First-principles data

| crystal | space group | system | functional | Si–Si distance for the most elongated neighbor pair under 22% compressive strain [Å] | Si–Si distance for the most elongated neighbor pair under 24% compressive strain [Å] | Si–Si distance for the most elongated neighbor pair under 26% compressive strain [Å] |
|---|---|---|---|---|---|---|
| Si | Fd-3m | in compression along [100], other stresses relaxed | r2SCAN meta-GGA | 2.337 | 2.340 | 2.345 |